Computed values

compound, space group, case, method, remark, result
MgO (magnesium oxide), "Fm-3m, cubic", "chromium substituting for magnesium, net spin 2 μB at charge +2 and 3 μB at charge +1", r²SCAN, such values missed their lab check, "effective harmonic phonon energy of the q = +2 potential energy curve in the +2/+1 configuration coordinate diagram 71 meV; E_rel (q = +1, from the q = +2 geometry) 1.11 eV; Huang–Rhys factor in charge state +1, starting from the geometry of charge state +2 14; effective harmonic phonon energy of the q = +1 potential energy curve in the +2/+1 configuration coordinate diagram 72 meV; free-to-bound emission linewidth at 0 K (electron capture in charge state +2) 0.71 eV"
hexagonal La2O3, -, "nickel substituting for lanthanum, net spin 3 μB at charge 0 and 2 μB at charge -1", HSE06 + one-dimensional multiphonon theory, "the carrier changes its orbital on the way; the host also self-traps holes; from an extrapolated curve; other routes probably dominate; depends on where the coupling is taken; such values missed their lab check badly, and real capture can be far faster", "direct multiphonon hole capture cross-section at 300 K, charge state -1 1.5e-15 cm²; direct multiphonon hole capture cross-section at 150 K, charge state -1 2.2e-15 cm²; direct multiphonon hole capture cross-section at 450 K, charge state -1 1.2e-15 cm²; nonradiative hole capture coefficient at 300 K, direct multiphonon emission, for a centre initially in charge state -1 1.1e-08 cm³/s; E_a of the hole-capture cross-section σ_p(T) around 300 K (initial charge state q = -1) -0.01 eV"
aqueous Si-O scission with H2PO4⁻ as the etching species (Si(OSiH3)(OH)2-OH cluster for SiO2), -, "3 further explicit waters, etchant at 1 mol/L, associative path", ωB97M-V/SMD//B3LYP-D4, this method missed its lab check, gas-phase electronic contribution to the activation free energy at 25 °C -135.1 kJ/mol; continuum solvation component of the Gibbs free energy barrier at 25 °C 121.8 kJ/mol; ZPE contribution to ΔG‡ at 25 °C 2.6 kJ/mol; thermal correction to ΔH‡ at 25 °C (ZPE not included) -2.6 kJ/mol; contribution of the entropy of activation to ΔG‡ at 25 °C (−TΔS‡) 60.2 kJ/mol
unpassivated In0.5Ga0.5As(110) surface, -, "removal of one surface atom as In(g), 1.46 nm² cell", HSE06//r²SCAN+rVV10, not checked against measurements; an upper bound; the alloy is an ordered stand-in, "energy cost of removal at the easiest site found, with any ligands abstracted from the surface 4.22 eV"
cubic GaP, -, "tin substituting for phosphorus, net spin 1 μB at charge 0 and 0 μB at charge -1", DD-r²SCAN + one-dimensional multiphonon theory with HSE06 coupling, "from an extrapolated curve; other routes probably dominate; such values missed their lab check badly, and real capture can be far faster", "direct multiphonon hole capture cross-section at 300 K, charge state -1 2.2e-16 cm²"
monoclinic HfO2, P21/c, "Nb on Hf's site next to a vacancy of O, charge 0, spin 1/2, on the O site with 4 Hf at a mean 2.20 Å, about C1 symmetry, nucleus: Hf with 6 O at 2.06 to 2.19 Å, 3.35 Å from the atom with the most spin", HSE, -, N↑ − N↓ in the atom's Voronoi cell -0.011 electrons; s contribution to the site's PAW-sphere spin magnetisation -0.001 electrons; PAW-sphere p spin population of the atom -0.001 electrons; d contribution to the site's PAW-sphere spin magnetisation -0.002 electrons
the reaction HCOOH* → HCO* + OH* on Mo(321) precovered with 1.2 PhEt per nm², -, "1.67 nm² cell, PhEt: ethylbenzene", rev-vdW-DF2, not checked against measurements, "surface reaction energy ΔE, each adsorbate in its own cell -1.72 eV"
cubic diamond (C), -, "substitutional cadmium dopant, charge -1, spin 1/2, about C3v symmetry, nucleus: C with 4 C at 1.54 to 1.57 Å, 4.7 Å from the atom with the most spin, mean of 3 alike", r²SCAN on HSE06 geometries, -, N↑ − N↓ in the atom's Voronoi cell 0.004 electrons